Calculated properties

Zn/Hf co-doped zinc-blende AlN (12.5% Zn and 12.5% Hf, as fractions of cation sites), stress-free, Al36Zn6Hf6N48 SQS supercell, one configuration
functional: HSE06 on r2SCAN+rVV10 geometries
remark: not checked against measurements
relative energy (wurtzite phase = 0): 35.1 meV per formula unit

layered hexagonal GaN doped with 8.33 cat% Sb, held flat, stress-free, Ga44Sb4N48 SQS supercell, one configuration
functional: r2SCAN
remark: not checked against measurements
relative energy (wurtzite phase = 0): 483.4 meV per formula unit

rock salt Al0.75Sc0.25N with B on 8.33% of the cation sites, stress-free, one quasi-random Al32Sc12B4N48 cell
functional: LDA
remark: the same calculation in r2SCAN+rVV10 missed its lab check
relative energy (wurtzite phase = 0): 86.7 meV per formula unit

layered hexagonal Al0.75Sc0.25N doped with 8.33 cat% In, held flat, stress-free, Al32Sc12In4N48 SQS supercell, one configuration
functional: LDA
remark: not checked against measurements
relative energy (wurtzite phase = 0): 107.1 meV per formula unit

rock salt ZnO, at zero stress
functional: PBEsol
remark: the same calculation in r2SCAN+rVV10 missed its lab check
relative energy (wurtzite phase = 0): 224.2 meV per formula unit

rs-AlN with 4.17 cation% Ca and 2.08 cation% V, stress-free, Al45Ca2VN48 SQS supercell, one configuration
functional: HSE06 on r2SCAN+rVV10 geometries
remark: the same calculation in r2SCAN+rVV10 missed its lab check
relative energy (wurtzite phase = 0): 298.9 meV per formula unit

nonpolar layered hexagonal Al0.67Sc0.33N in which the layers are held flat, zinc substitutes for 6.25% of the cations and 2.08% of the nitrogen sites are left empty to compensate, stress-free, Al29Sc16Zn3N47 SQS supercell, one configuration
functional: PBEsol
remark: not checked against measurements
relative energy (wurtzite phase = 0): 44.4 meV per formula unit

rs-AlN with 8.33 cation% La, stress-free, Al44La4N48 SQS supercell, one configuration
functional: HSE06 on r2SCAN+rVV10 geometries
remark: the same calculation in r2SCAN+rVV10 missed its lab check
relative energy (wurtzite phase = 0): 397.7 meV per formula unit